Calculated properties

compound & space group & system & method & remark & energy of defect formation with the Fermi level at the gap centre [eV] \\
\hline
Ca2HfO4 & Pbam & Pm on Ca's site, in the growth that favours it most & r²SCAN with HSE06 band edges & further charges may be stable & -1.60 \\
monoclinic AgBO2 & Cc & O interstitial, in equilibrium with the phases into which the crystal would decompose & r²SCAN with HSE06 band edges & further charges may be stable & 0.09 \\